r2SCAN on HSE06 geometries gives a Nb-for-Zr substitution next to a Ge-for-Zr substitution in monoclinic ZrO<sub>2</sub> (space group P2<sub>1</sub>/c) (charge -2, spin 1/2, about C1 symmetry, nucleus: O with 1 Nb at 2.02 Å and 2 Zr at 2.11 to 2.16 Å, 2.02 Å from the atom with the most spin) (remark: the sign means little, as η is near 1) a quadrupole coupling eQVzz/h of ¹⁷O of 1.56 MHz.
r2SCAN on HSE06 geometries gives Y on Al's site next to Zr on Al's site in α-Al2O3 (space group R-3c) (charge -1, spin 1, about C1 symmetry, nucleus: O with 3 Al at 1.82 to 2.06 Å and 1 Y at 2.23 Å, 3.34 Å from the atom with the most spin) a quadrupole coupling eQVzz/h of ¹⁷O of 3.14 MHz and a net spin on the atom (in its Voronoi cell) of 0.042 electrons.
r2SCAN on HSE06 geometries gives a Si-for-Hf substitution next to a Nb-for-Hf substitution in monoclinic HfO<sub>2</sub> (space group P2<sub>1</sub>/c) (charge -2, spin 1/2, about C1 symmetry, nucleus: O with 3 Hf at 2.07 to 2.13 Å, 3.94 Å from the atom with the most spin) (remark: may be spin-contaminated) a quadrupole coupling eQVzz/h of ¹⁷O of 0.93 MHz and a net spin on the atom (in its Voronoi cell) of -0.046 electrons.
r2SCAN on HSE06 geometries predicts that a Ni-for-Ti substitution in anatase TiO<sub>2</sub> (space group I4<sub>1</sub>/amd) (charge -2, spin 1, about D2d symmetry, nucleus: O with 2 Ti at 1.83 to 1.91 Å and 1 Ni at 2.01 Å, 2.01 Å from the atom with the most spin, mean of 4 alike) has a quadrupole coupling eQVzz/h of ¹⁷O of -1.29 MHz and a net spin on the atom (in its Voronoi cell) of 0.034 electrons.
r2SCAN on HSE06 geometries predicts that Hf on Ga's site next to Li on Ga's site in beta-Ga2O3 (space group C2/m) (charge 0, spin 1/2, on the Ga site with 6 O at a mean 2.00 Å and the Ga site with 6 O at a mean 2.00 Å, about C1 symmetry, nucleus: O with 3 Ga at 1.84 to 1.96 Å, 2.99 Å from the atom with the most spin) has a quadrupole coupling eQVzz/h of ¹⁷O of 4.28 MHz and a net spin on the atom (in its Voronoi cell) of 0.041 electrons.
HSE06 hybrid DFT gives a Ta-for-Hf substitution next to a Mg-for-Hf substitution in ordered Hf<sub>0.5</sub>Zr<sub>0.5</sub>O<sub>2</sub> (space group Pc) (polar orthorhombic phase, Hf and Zr in alternate (001) planes, charge -2, spin 1/2, about C1 symmetry, nucleus: O with 1 Ta at 2.01 Å and 2 Zr at 2.07 to 2.15 Å, 2.01 Å from the atom with the most spin) (remark: the sign means little, as η is near 1) a quadrupole coupling eQVzz/h of ¹⁷O of 1.13 MHz and a field-gradient asymmetry η of 0.91.
r2SCAN on HSE06 geometries predicts that the Na interstitial next to a S-for-O substitution in quartz (SiO<sub>2</sub>) (space group P3<sub>2</sub>21) (charge 0, spin 1/2, about C1 symmetry, nucleus: O with 2 Si at 1.59 to 1.70 Å and 1 Na at 2.17 Å, 1.7 Å from the atom with the most spin) has a quadrupole coupling eQVzz/h of ¹⁷O of -5.57 MHz and a net spin on the atom (in its Voronoi cell) of 0.017 electrons.
r2SCAN on HSE06 geometries gives a N-for-O substitution next to an Ag-for-Zn substitution in B4 ZnO (charge +1, spin 1/2, about Cs symmetry, nucleus: O with 4 Zn at 1.95 to 1.99 Å, 4.78 Å from the atom with the most spin, mean of 2 alike) (remark: this charge is never the stable one; the ground state is unsure) a quadrupole coupling eQVzz/h of ¹⁷O of -0.87 MHz and a net spin on the atom (in its Voronoi cell) of -0.010 electrons.